Calculated properties

compound; symmetry; functional; result; measured
NiRhAl2; Fm-3m; PBEsol+DMFT; calculated band gap 0.00 eV; -
zincblende gallium(III) antimonide; -; PET-OMat-S (machine-learned potential); bulk modulus 46 GPa; bulk modulus 56.1 GPa (4-coordinated)
BaCuZn₂; R3̄m; DFT-PBEsol; "reflectance at 589 nm 72.02 %; refractive index at 589 nm 1.149; extinction coefficient at 589 nm 3.436; refractive index at 193 nm 0.736; extinction coefficient at 193 nm 1.443"; -
CsAuS₂O₈; P1̄; MACE-MPA-0 (machine-learned potential); lowest optical phonon at the zone centre (negative if imaginary) 32.72 cm⁻¹; -